## As2Se3 (C2/m), interstitial Ni
r²SCAN+rVV10 results
distance from the Ni atom to its nearest neighbour, As (charge +2): 2.42 Å